Simulation summary

Calculations on AuSeO3 (P-1) with G0W0 with spin-orbit coupling yield a calculated band gap of 2.66 eV.
Calculations on SrLaCuSe3 (Pnma) with r²SCAN+rVV10 yield a B_0 of 61 GPa.
Calculations on Li2Y14IrO14I19 (P-1) with DFT (r2SCAN) yield a heat of formation of -2.60 eV atom⁻¹.
Calculations on the Li2Ga2TiGeO8(110) surface (P222_1) with DFT (r2SCAN) yield an ionisation energy of 6.68 eV.
Calculations on Rb2GaAlF6 (Fm-3m) with r²SCAN+rVV10 yield a theoretical density of 4.03 g/cm³, a formation energy with respect to competing phases of 106 meV per atom and a cohesive energy E_c of 4.53 eV atom⁻¹.
Calculations on the (001) surface of Ta9TlGaTe4 (P4/mmm) with DFT (r2SCAN) yield an electron work function of 3.05 eV.
With DFT (r2SCAN), we obtain for the (30-31) surface of ScPd3 (P63/mmc) a surface energy of 1.71 J/m^2.
Calculations on KLi2VTe4 (I-42m) with r²SCAN+rVV10 yield a theoretical density of 4.00 g/cm³, a formation energy with respect to competing phases of 173 meV per atom and a cohesive energy E_c of 3.12 eV atom⁻¹.
Calculations on BiCuS2 (Pnma) with hybrid DFT (HSE06) yield a calculated band gap of 1.30 eV. In experiments on it, the band gap is 1.65 eV (approximate value).
With DFT (r2SCAN), we obtain for CsPaAs2 (P6_3/mmc) a V/N of 33.4 Å^3/atom.
Calculations on double perovskite Ca2AlTaO6 with DFT (r2SCAN) yield a modulus of rigidity of 113 GPa and an E of 283 GPa.
With DFT (r2SCAN), we obtain for La3CuON2 (P4/mmm) a V/N of 17.3 Å^3/atom.
Calculations on CsCdAs (P6_3/mmc) with r²SCAN+rVV10 yield a V/N of 34.3 Å^3/atom.
Calculations on the Ti2CN(001) surface (P4/mmm) with DFT (r2SCAN) yield a surface energy of 1.58 J/m^2.
Calculations on NaAgF2 (R-3m) with DD-r²SCANH with spin-orbit coupling yield a calculated band gap of 5.67 eV.
Calculations on Li2FeAlO4 (P2/m) with r²SCAN+U yield a V/N of 8.6 Å^3/atom.
With derived from HSE06, and from the study of self-trapping (r²SCAN, with the carrier's self-interaction removed), with any spin-orbit correction, we obtain for CuMg(SO4)F (P-1) a calculated band gap (including any spin-orbit correction) minus the self-trapped hole level depth of 1.44 eV.
Calculations on Ba39TcBi16O16 (I4/mmm) with r²SCAN+rVV10 yield a net magnetization of 0.00 μB/atom.
Calculations on the Nd(NH2SO3)3·2H2O(01-1) surface (P-1) with r²SCAN+D4 yield a surface energy of 0.35 J/m^2.
With DFT (PBEsol), we obtain for La3SnN (Pm-3m) a theoretical density of 7.12 g/cm³, a formation energy with respect to competing phases of -54 meV per atom and a DOS at the Fermi level of 0.63 per eV per atom.
With DFT (r2SCAN), we obtain for ZrTiB4 (P6/mmm) a mean specific surface energy of the Wulff polyhedron of 3.19 J/m^2, a degree of flatness of the equilibrium particle shape of 1.03, an elongation of the Wulff shape of 1, an equilibrium morphology sphericity of 0.94 and a formation energy E_f of 5 nm NPs of -0.831 eV atom⁻¹.
Calculations on Li5Sr3CuSi3O12 (P2_1) with DFT (r2SCAN) yield a net magnetization of 0.00 μB/atom.
Calculations on Li2Pb3Cl8 (C2/m) (no spin) with HSEsol yield a V/N of 28.0 Å^3/atom.
Calculations on the ZnAl2As2Te(310) surface (C222_1) with DFT (r2SCAN) yield an ionisation energy of 5.52 eV.